DFT results

Compound & System & Method & Remark & IR band intensity per simulation cell (sum over both field directions parallel to the surface) [km/mol] \\
\hline
low-cristobalite SiO₂(101) (NH₂ coverage: 4.9 nm⁻²) & band of the Si-N stretch of NH2 bonded to Si (mixed with the motion of the slab's own bonds; 4 modes per cell) at the reacting site after the step N-H* + HfCl4 → N-HfCl3* + HCl, supercell cross-section 1.6 nm² & PBEsol & not checked against measurements; one of several forms of this termination; the product may have lower forms; rough, from few k-points & 580 \\